Within optB88-vdW//r2SCAN+rVV10, the reaction O-H* + HfCl4 → O-HfCl3* + HCl at a full inhibitor layer of trimethoxy(phenyl)silane (bound by SiPh(OMe)3 + H* → SiC8H11O2* + CH4O; 2.1 per nm²) on a-SiO2 with a surface OH coverage of 4.1 per nm² (surface cell area 1.45 nm²) (remark: not checked against measurements; one patch of a glass that a learned potential made; the slab has a lower form) is found to have a transition-state energy relative to the separated reactants of -0.73 eV, a surface reaction barrier starting from the adsorbed state of 0.65 eV, a ΔE_TS, inhibited minus uninhibited surface, each at its best site of -0.04 eV, a reaction energy to the adsorbed products, relative to the separated reactants of -0.96 eV and a reaction energy to the fully separated products, referenced to the separated reactants of -0.62 eV.